Computed values

Q: What does DFT (r2SCAN) give for a Mg-on-Cu substitution (Mg_Cu) in Cs4Cu2SbBi (Amm2) (substitution level 1/8)?
A: The lattice constant a is 6.887 Å, the lattice constant b is 11.88 Å, the lattice constant c is 8.194 Å, the mean distance from the doped site to its 2 nearest neighbours is 2.755 Å and the change in volume per atom is 0.735 %.

Task: estimate the DFT (r2SCAN) result for ordered CdS0.5Se0.25Te0.25 (Amm2).
Answer: lattice constant a 4.332 Å, lattice constant b 8.660 Å, lattice constant c 12.19 Å, density 5.230 g/cm³, mean distance to the nearest neighbour 2.607 Å and mean distance from Cd to its 4 nearest neighbours 2.651 Å

Task: estimate the r2SCAN+D3(BJ) result for a Sb-on-Te substitution (Sb_Te) (site 4 of 4) in TiGeTe4 (Cmc21) (substitution level 1/24).
Answer: lattice constant a 3.871 Å, lattice constant b 16.02 Å, lattice constant c 10.85 Å, mean distance from the doped site to its 3 nearest neighbours 2.845 Å and change in volume per atom -0.654 %

Q: What does DFT (r2SCAN) give for NbVGe2Sb2 (P4mm)?
A: The lattice constant a is 3.683 Å and the lattice constant c is 8.058 Å.